Formula & Symmetry & Method & Remark & Mixing energy relative to InP and AlP in the F-43m structure [meV/atom] \\
\hline
ordered Al0.75In0.25P & #215 & PW91 & doubtful: it includes the strain energy of another functional's geometry & 12.80 \\
AlInP2 & P-4m2 & GFN1-xTB (tight binding) & - & -192.9 \\